Simulation summary

| compound | space group | functional | result |
|---|---|---|---|
| PbBiCu4FeS6 | Pmc21 | r2SCAN meta-GGA | elastic constant (C44) 21.0 GPa; elastic constant (C55) 20.2 GPa; elastic constant (C66) 37.4 GPa |
| SrPdBr4 | I-4m2 | r2SCAN+rVV10 | mean Bader basin volume (Sr) 19.4 Å³; mean Bader basin volume (Pd) 23.9 Å³; mean Bader basin volume (Br) 36.4 Å³ |
| Ag2ScF5 | Pnma | r2SCAN meta-GGA | nearest neighbours (Sc–F) 2.02 Å; nearest neighbours (Ag–F) 2.42 Å |
| CrGdCl6 | C2 | r2SCAN+U+rVV10 | field gradient Vzz (Gd) 8.68 ×10²¹ V/m²; field gradient's asymmetry (Gd) 0.33; quadrupole coupling size (Gd) 267 MHz; highest NQR line (Gd) 136 MHz; field gradient Vzz (Cr) -0.63 ×10²¹ V/m²; field gradient's asymmetry (Cr) 0.48 |